{"formula": "interstitial C near the interface of SiO2 on 4H-SiC(11-20)", "case": "6.3 Å into the 4H-SiC from interface 2, bonded to 1 C + 2 Si at charge +2, bonded to 1 C + 3 Si at charge -2", "xc": "DFT-r2SCAN", "remark": "one site in one model; the same calculation in HSE06 missed its lab check", "Fermi level above the 4H-SiC VBM at which charge states +2 and +1 have equal formation energy [eV]": 0.58, "Fermi level above the 4H-SiC VBM at which charge states +1 and 0 have equal formation energy [eV]": 1.19, "Fermi level above the 4H-SiC VBM at which charge states 0 and -1 have equal formation energy [eV]": 2.04, "Fermi level above the 4H-SiC VBM at which charge states -1 and -2 have equal formation energy [eV]": 2.38}